| crystal | case | theory | remark | electric quadrupole coupling constant C_Q of the O-17 nucleus [MHz] |
|---|---|---|---|---|
| a-InGaZnO4 (cooling rate 3 K/ps) | O atom (bonded to 1 In, 2 Ga and 1 Zn; 2.76 Å from the defect) at an O vacancy holding two H (charge 0; as two H on metals; the missing O was bonded to 3 In and 1 Zn; nearest metals Zn at 1.9 Å, In at 2.2 Å, In at 2.2 Å, In at 2.3 Å and Ga at 3.1 Å) | LAK on r²SCAN geometries | such values missed their lab check; a learned potential made the glass | -2.09 |